Simulation summary

Task: estimate the DFT-LDA result for B2 VRu.
Answer: density of states within about 0.2 eV of the Fermi energy 1.493 states/eV per atom, Fermi velocity averaged over the Fermi surface 3.237 10⁵ m/s, arithmetic mean of the Voigt and Reuss shear moduli 86.85 GPa, Young's modulus E in the Hill approximation 237.0 GPa, C$_{11}$ 371.5 GPa and C$_{12}$ 250.3 GPa

Task: estimate the DFT-LDA result for Sb (Fm$\bar{3}$m).
Answer: density of states within about 0.2 eV of the Fermi energy 0.683 states/eV per atom and Fermi velocity averaged over the Fermi surface 14.07 10⁵ m/s